Calculated properties

Calculations on Mn2FeNi6 (C2/m) with DFT (PBEsol) yield a volume of 11 Å³ per atom.